Simulation summary

1. KMoF4 (space group P4/mmm): r²SCAN+U total magnetic moment per atom 0.0 μ_B/atom
2. Ba2YTaO6 (space group I4/m): r²SCAN total magnetic moment per atom 0.0 μ_B/atom
3. SrBiO2Br (space group C2/m): PBE total magnetic moment per atom 0.0 μ_B/atom
4. Na3Fe2O5 (space group P-1): r²SCAN+U total magnetic moment per atom 0.5 μ_B/atom